detailed balance with unit sticking on rev-vdW-DF2 predicts that cyclo-[C(CHCH3)CHCHCHCH] on Al-terminated NiAl(100) (remark: this method missed its lab check on binding energies) has a log10 of the desorption rate constant in s⁻¹ (200 °C) of -16.8, a log10 of the desorption rate constant in s⁻¹ (300 °C) of -10.6 and a log10 of the desorption rate constant in s⁻¹ (400 °C) of -6.3. PBEsol ΔSCF on r2SCAN geometries gives the Hf-Si pair (HfSi–SiN) in β-Si3N4 (charge +3, on the N site with 3 Si at 1.73 to 1.74 Å, atom: Si with 3 N at 1.72 to 1.81 Å, 1.7 Å from the defect) (remark: such values missed their lab check; the frozen core may make Si's shifts 10 to 20% too large) a core-level Si 2p binding-energy shift (relative to the perfect crystal) of 0.23 eV. r2SCAN predicts that an In atom (bonded to 5 O at 2.04 to 2.30 Å) in In-Ga-Zn oxide (amorphous, 1:1:4 metal atomic ratio) (defect-free, quenched sample 5) (remark: such values missed their lab check, which had only other elements; a learned potential made the glass) has a quadrupole coupling C_Q of ¹¹⁵In of -79 MHz and a field-gradient asymmetry η of 0.89. PBEsol gives grain-boundary diffusion of As along the Σ11 (113)[1-10] symmetric tilt boundary of fcc Ir (remark: the same calculation in r2SCAN missed its lab check; may depend on the cell's width) an activation energy including any defect formation (along [33-2]) of 3.56 eV, an activation energy in the easiest direction minus the bulk's of -0.60 eV and an activation energy in the easiest direction minus the bulk's, plus the segregation energy of -1.43 eV. PBEsol gives polar orthorhombic (Pca21) ZrO2 with Ti on 12.5% of the cation sites ((001) film at +2% biaxial strain, one quasi-random Zr28Ti4O64 cell, uniform polarization reversal with oxygen crossing the cation planes, through Pbcm) (remark: the same calculation in r2SCAN+rVV10 missed its lab check; real films switch at far lower fields) an intrinsic coercive field from the path's steepest slope (forward) of 12.8 MV/cm and an intrinsic coercive field from the path's steepest slope (backward) of 12.9 MV/cm. r2SCAN+rVV10 with HSE06 band edges gives N at an interstitial site (N_{i}) in stibnite (Sb2S3) (remark: a lower state may be missing; unreliable, as a larger cell changes the relaxation energy greatly) a relaxation energy (electron capture at charge +3) of 0.25 eV and a mean phonon energy (electron capture at charge +3) of 30 meV. HSE06 gives the Al-H pair (Al_{Si}–H_{i}) in hafnon (HfSiO4) (in its lowest form at each charge) (remark: the pair may not be bound; not checked against measurements) a transition level above valence band (0/-2) of 5.31 eV, a pressure coefficient of the transition level's height above the valence band (0/-2) of 11 meV/GPa and a pressure coefficient of the transition level's depth below the conduction band (0/-2) of 14 meV/GPa. ωB97X-D3(BJ) predicts that the gas-phase silylation ReCl5 + SiH2Cl2 → Re(SiHCl2)Cl4 + HCl (remark: an atom bridges the metal and another atom in the product) has a Re-Si distance (new bond in the first product) of 2.42 Å, a Re-Si Mayer bond order (new bond in the first product) of 0.88 and a Hirshfeld charge on the Re in the first product of 0.31 e.